Simulation summary

Formula	Symmetry	System	Functional	EA [eV]
CsBH4(001)	No. 216	10.8 Å thick layer	r2SCAN	0.69
K2CaSn2S4(100)	No. 12	13.0 Å thick layer	TM	2.86